Compound, Case, Theory, Remark, Nuclear quadrupole coupling constant C_Q of ¹⁷O [MHz]
InGaZnO4 quenched into the amorphous state at 270 K ps⁻¹, "O atom (bonded to 3 In and 1 Ga; 2.83 Å from the defect) at an O vacancy (charge 0; the missing O was bonded to 2 In and 1 Ga; nearest metals Ga at 1.6 Å, In at 1.7 Å, In at 2.5 Å, In at 3.5 Å and In at 3.5 Å)", LAK on r²SCAN geometries, such values missed their lab check; a learned potential made the glass, -2.57